DFT results

r²SCAN predicts that Sb at the Σ7 (321)/[-111] symmetric tilt GB in bcc Mo (solute swapped for a Mo atom 1.8 Å from the plane of the boundary, one per 0.93 nm² of boundary area) (remark: this method missed its lab check) has a segregation energy from substitutional solution in bulk molybdenum (negative when the solute is bound) of -0.54 eV.